{"formula": "bare Si(100), with buckled dimers (p(2×2))", "case": "surface Si atom (bonded to 3 Si, and to Cl of the adsorbate; 0.6 Å below the adsorbate-free surface's top heavy atom; one of 2 alike) beside intact adsorbed HfCl4, coverage 0.85 per nm²", "xc": "r2SCAN ΔSCF on r2SCAN+rVV10 geometries", "remark": "its lab check passed, but had no case like this; at best metastable, as a reacted form is lower", "Si 2p3/2 core-electron binding energy (CEBE) from the adsorbate-free substrate's vacuum level on a scale anchored to one measured line [eV]": 105.03, "Si 2p3/2 BE shift from the substrate signal [eV]": 0.78, "Si 2p3/2 XPS shift due to initial-state effects, measured from the substrate's own peak [eV]": 0.71, "final-state component of the Si 2p3/2 CLS (referenced to the substrate line) [eV]": 0.07}
{"formula": "amorphous SiO2 surface at a coverage of 4.1 OH per nm²", "case": "Si atom (in SiH3; bonded to 3 H, and to O of the surface) of the adsorbed product of the step O-H* + Si2H6 → O-SiH3* + SiH4, surface coverage 0.69 nm⁻²", "xc": "r2SCAN ΔSCF on r2SCAN+rVV10 geometries", "remark": "its lab check passed, but had no case like this; one small patch, and a learned potential made the glass; the surface is metastable, as it has a lower form; the product may have lower forms", "Si 2p3/2 core-electron binding energy (CEBE) from the adsorbate-free substrate's vacuum level on a scale anchored to one measured line [eV]": 107.37, "Si 2p3/2 BE shift from the substrate signal [eV]": -1.49, "Si 2p3/2 XPS shift due to initial-state effects, measured from the substrate's own peak [eV]": -1.65, "final-state component of the Si 2p3/2 CLS (referenced to the substrate line) [eV]": 0.16}